Within BEEF-vdW, ordered CsK1.5Na0.5H2Br (Amm2) is found to have a V/N of 34.5 Å3/atom.

Cs2SnSb2 (Ibam) was studied in PET-OMAD-S (machine-learned potential), where its E_f equals -0.40 eV atom⁻¹.